Crystal & Symmetry & System & Theory & Remark & Formation energy E$_f$ [eV] \\
\hline
Nb$_2$AuC & No. 166 & neutral interstitial Nb, 28-atom supercell, elemental reference states & WC & doubtful: it includes the strain energy of another functional's geometry & 2.03 \\